Calculated properties

With r2SCAN, we obtain for Ti₃Sb in Cmme a largest atomic moment of 1.05 μB, a magnetisation of 0.00 T, a size of the spin polarisation at Fermi level of 0.0 % and a lead of parallel spins over the best other order of -21 meV per magnetic atom.
With r2SCAN+rVV10, we obtain for kesterite Cu₂ZnSnS₄ a density-of-states mass of the electrons of 0.13 mₑ, an electron mass in the lightest direction of 0.14 mₑ, an electron mass in the heaviest direction of 0.14 mₑ, an electrons' distance to the next band at their edge of 1.60 eV, a density-of-states mass of the holes of 1.09 mₑ and a hole mass in the lightest direction of 0.75 mₑ.
With r2SCAN, we obtain for NASICON-type RbTi₂(PO₄)₃ a density of 3.26 g/cm³, an energy above competing phases of -23 meV/atom and a cohesive energy of 5.81 eV/atom.
With r2SCAN, we obtain for PdZrTe₄ in Pc a net moment of 0.00 μB/atom.